We ran PBE on a neutral Na vacancy in α-NaAlO2 (R-3m) (under +1.2% of biaxial strain in the (0001) plane (on the ordered crystal's own axes), 28-atom cell) and found that its net spin magnetisation per cell is 1 Bohr magnetons and its largest on-site spin moment is 0.064 Bohr magnetons.